Calculated properties

(010)-oriented monoclinic ordered Ta₀.₅Nb₀.₅Al₃ surface (#12), 9.6 Å thick film / DFT-r2SCAN / work function: 4.38 eV